Simulation summary

At the r²SCAN level, a neutral O interstitial in CdZn5S5Se (R3) (24-atom cell, from the pure elements) shows a defect formation energy of 0.02 eV.

At the GW (G₀W₀@r²SCAN) level, a sheet of orthorhombic SiAs2 (Pbam) (2 layers) shows a computed E<sub>gap</sub> of 2.12 eV.

According to MACE-MPA-0 (machine-learned potential), NbRu<sub>4</sub>Ta<sub>3</sub> (I4/mmm) has an enthalpy of formation of -0.28 eV/atom.

According to r²SCAN+D3(BJ), Sb substituting for Se (site 2 of 2) in NbSe2 (Cm) (1 in 24) (remark: doubtful: the cells may differ in a second way, such as a distortion that only some of them made, so their differences needn't come from the stated change) has a density of states N(E) averaged over approximately E<sub>F</sub> ± 0.4 eV of 0.629 states/eV per atom.

According to BEEF-vdW, a neutral Ti vacancy defect (site 1 of 2) in hexagonal Ti4GeC2P (P-6m2) (32-atom cell) has a density of states N(E) averaged over approximately E<sub>F</sub> ± 0.4 eV of 0.465 states/eV per atom.

According to PET-OMat-S (machine-learned potential), BiInSn (F-43m) has a min. optical phonon freq. at Γ (imag. as negative) of 63.77 cm^-1.

According to HSE, AgAuCuIn<sub>4</sub> (P1) has a computed E<sub>gap</sub> of 0.00 eV.

At the M06-HF level, Na10CuAgAs4 (P2/m) shows a computed E<sub>gap</sub> of 4.72 eV.

According to HSE, the Ga<sub>Sn</sub> defect in PdPt<sub>6</sub>Sn (P4/mmm) (1 out of 4) has a density of states N(E) averaged over approximately E<sub>F</sub> ± 0.4 eV of 0.707 states/eV per atom.

At the EAM (force field) level, Ag<sub>3</sub>Co<sub>5</sub>Ni<sub>4</sub> (Cm) shows a mean atomic volume of 12.8 Å3/atom.

According to PET-OMat-S (machine-learned potential), BeCdSe<sub>2</sub> (Pna2<sub>1</sub>) has a min. optical phonon freq. at Γ (imag. as negative) of 47.58 cm^-1.

According to r²SCAN, Ni<sub>2</sub>RhTe<sub>6</sub>(10-10) surface (P-31m) (t<sub>film</sub> = 11.6 Å) (remark: doubtful: the cells may differ in a second way, such as a distortion that only some of them made, so their differences needn't come from the stated change) has a density of states N(E) averaged over approximately E<sub>F</sub> ± 0.2 eV of 0.411 states/eV per atom.